Crystal	Space group	Theory	Result
LaPtBiO6	P312	r²SCAN	volume 14.6 Å^3/atom
InBr2I	C2/m	r²SCAN+rVV10	calculated smallest direct gap 1.610 eV